Computed values

α-lithium boron nitride; G0W0 with the Bethe-Salpeter equation (from r²SCAN); lowest direct exciton energy (G0W0+BSE) 5.48 eV; calculated excitonic binding energy entering the optical bandgap 0.73 eV
SrRhAs₂ [Cmcm]; DFT-r2SCAN; formation enthalpy -0.91 eV per atom